At the r2SCAN level, PdNi3Si4 (P21/m) shows a ρ of 6.48 g/cm3, a formation energy ΔEcp relative to the most competing phases of 32 meV per atom, a crystal binding energy relative to isolated atoms of 5.05 eV/atom and a D(EF) of 0.27 per eV per atom. According to r²SCAN+rVV10, SrS2C2N2 (C2/c) has a ρ of 2.60 g/cm3, a formation energy ΔEcp relative to the most competing phases of 143 meV per atom and a crystal binding energy relative to isolated atoms of 5.31 eV/atom. At the r2SCAN level, MnLa2BaS5 (I4/mcm) shows a ρ of 4.71 g/cm3, a formation energy ΔEcp relative to the most competing phases of -16 meV per atom and a crystal binding energy relative to isolated atoms of 5.32 eV/atom. According to r2SCAN, Ru2AlO6 (P42/mnm) has a ρ of 6.02 g/cm3, a formation energy ΔEcp relative to the most competing phases of -7 meV per atom, a crystal binding energy relative to isolated atoms of 5.42 eV/atom and a D(EF) of 0.08 per eV per atom. At the r²SCAN+rVV10 level, C4H12NBr (P4/nmm) shows a ρ of 1.67 g/cm3, a formation energy ΔEcp relative to the most competing phases of 104 meV per atom and a crystal binding energy relative to isolated atoms of 3.86 eV/atom. At the r2SCAN level, Ru7Co (P-6m2) (non-spin-polarized) shows a ρ of 12.13 g/cm3, a crystal binding energy relative to isolated atoms of 6.02 eV/atom and a D(EF) of 0.955 per eV per atom. According to r2SCAN, TiLi4O4 (Cmcm) has a ρ of 2.60 g/cm3, a formation energy ΔEcp relative to the most competing phases of -5 meV per atom and a crystal binding energy relative to isolated atoms of 5.06 eV/atom. According to r2SCAN, GaY3O (Cmcm) has a ρ of 5.55 g/cm3, a formation energy ΔEcp relative to the most competing phases of 36 meV per atom, a crystal binding energy relative to isolated atoms of 5.19 eV/atom and a D(EF) of 0.50 per eV per atom. According to r²SCAN+U, FeMnY2O6 (P21/c) has a ρ of 5.65 g/cm3 and a formation energy ΔEcp relative to the most competing phases of 20 meV per atom. At the r²SCAN+U+rVV10 level, Cu3SiO4 (I-42m) shows a ρ of 5.36 g/cm3 and a formation energy ΔEcp relative to the most competing phases of 96 meV per atom. At the r2SCAN level, ordered CaSe0.25S0.75 (Pm-3m) shows a ρ of 2.92 g/cm3, a formation energy ΔEcp relative to the most competing phases of 13 meV per atom and a crystal binding energy relative to isolated atoms of 4.88 eV/atom. At the r²SCAN+U level, CrPb2F7 (P21/c) shows a ρ of 6.96 g/cm3 and a formation energy ΔEcp relative to the most competing phases of -6 meV per atom. According to r2SCAN, TiNb2C2 (C2/c) has a ρ of 6.64 g/cm3, a formation energy ΔEcp relative to the most competing phases of 53 meV per atom, a crystal binding energy relative to isolated atoms of 7.26 eV/atom and a D(EF) of 0.66 per eV per atom. Experimentally, SnNa2F6 (tetragonal) has a density of 3.64 g/cm³. According to r2SCAN, SnNa2F6 (P42/mnm) has a ρ of 3.61 g/cm3, a formation energy ΔEcp relative to the most competing phases of -61 meV per atom and a crystal binding energy relative to isolated atoms of 4.13 eV/atom. Experimentally, MgGeP2 (sphalerite, F-43m) has a density of 2.92 g/cm³ (298 K, X-ray). At the LDA level, MgGeP2 (I-42d) shows a ρ of 3.08 g/cm3 and a formation energy ΔEcp relative to the most competing phases of 33 meV per atom. According to r2SCAN, Heusler InZrAu2 (Fm-3m) (non-spin-polarized) has a ρ of 12.84 g/cm3, a crystal binding energy relative to isolated atoms of 4.26 eV/atom and a D(EF) of 0.307 per eV per atom. Measurements on SrCl2 (Fm-3m) find a density of 3.05 g/cm³ (cubic) and a cohesive energy of 295.2 kcal/mol, or 4.267 eV per atom. At the r2SCAN level, cubic SrCl2 shows a ρ of 3.08 g/cm3, a formation energy ΔEcp relative to the most competing phases of -270 meV per atom and a crystal binding energy relative to isolated atoms of 4.32 eV/atom. At the r2SCAN level, SnAu2Sc2 (P4/mbm) shows a ρ of 9.83 g/cm3, a formation energy ΔEcp relative to the most competing phases of 50 meV per atom, a crystal binding energy relative to isolated atoms of 4.44 eV/atom and a D(EF) of 0.34 per eV per atom. According to r2SCAN, TaZr2C2 (C2/c) has a ρ of 8.71 g/cm3, a formation energy ΔEcp relative to the most competing phases of 48 meV per atom, a crystal binding energy relative to isolated atoms of 7.73 eV/atom and a D(EF) of 0.32 per eV per atom. At the r2SCAN level, RuCoGdGe2 (I-4m2) shows a ρ of 9.12 g/cm3, a formation energy ΔEcp relative to the most competing phases of 17 meV per atom, a crystal binding energy relative to isolated atoms of 5.15 eV/atom and a D(EF) of 0.39 per eV per atom. At the r²SCAN+rVV10 level, YInTe2 (R-3m) shows a ρ of 5.73 g/cm3, a formation energy ΔEcp relative to the most competing phases of 19 meV per atom and a crystal binding energy relative to isolated atoms of 4.14 eV/atom. At the r2SCAN level, Ga3Pr4Ge (Pmm2) shows a ρ of 6.58 g/cm3, a formation energy ΔEcp relative to the most competing phases of 3 meV per atom and a D(EF) of 0.52 per eV per atom. At the r²SCAN+U level, Cr2PdO6 (Pnnm) shows a ρ of 5.50 g/cm3 and a formation energy ΔEcp relative to the most competing phases of 54 meV per atom. According to r2SCAN, ZrHfSb (Pnma) has a ρ of 9.72 g/cm3, a formation energy ΔEcp relative to the most competing phases of 3 meV per atom, a crystal binding energy relative to isolated atoms of 5.51 eV/atom and a D(EF) of 0.75 per eV per atom. According to r²SCAN+rVV10, SnAuMgLi (F-43m) has a ρ of 8.02 g/cm3, a formation energy ΔEcp relative to the most competing phases of 66 meV per atom, a crystal binding energy relative to isolated atoms of 3.10 eV/atom and a D(EF) of 0.13 per eV per atom. At the r2SCAN level, V5Ba5O14 (P-3m1) shows a ρ of 5.57 g/cm3, a formation energy ΔEcp relative to the most competing phases of -2 meV per atom and a crystal binding energy relative to isolated atoms of 6.03 eV/atom. At the r2SCAN level, TaMn3 (P3m1) shows a ρ of 10.23 g/cm3, a formation energy ΔEcp relative to the most competing phases of 22 meV per atom, a crystal binding energy relative to isolated atoms of 4.45 eV/atom and a D(EF) of 0.62 per eV per atom. At the r²SCAN+U+rVV10 level, CoCu2O4 (Fd-3m) shows a ρ of 5.95 g/cm3, a formation energy ΔEcp relative to the most competing phases of 82 meV per atom and a D(EF) of 0.03 per eV per atom. Measurements on AlLiO2 (R-3m) find a density of 3.41 g/cm³ (α). According to r2SCAN, layered α-AlLiO2 has a ρ of 3.42 g/cm3, a formation energy ΔEcp relative to the most competing phases of -82 meV per atom and a crystal binding energy relative to isolated atoms of 5.68 eV/atom. In experiments on Co2Ge (hexagonal, P63/mmc), the density is 8.91 g/cm³ (theoretical). According to r2SCAN, Co2Ge (Pnma) has a ρ of 9.30 g/cm3, a formation energy ΔEcp relative to the most competing phases of 81 meV per atom, a crystal binding energy relative to isolated atoms of 4.43 eV/atom and a D(EF) of 0.58 per eV per atom. At the r²SCAN+rVV10 level, Y2NICl2 (C2/m) shows a ρ of 3.95 g/cm3, a formation energy ΔEcp relative to the most competing phases of 41 meV per atom and a crystal binding energy relative to isolated atoms of 5.16 eV/atom. At the r2SCAN level, Al2MgSiN4 (Pc) shows a ρ of 3.21 g/cm3, a formation energy ΔEcp relative to the most competing phases of 27 meV per atom and a crystal binding energy relative to isolated atoms of 5.56 eV/atom.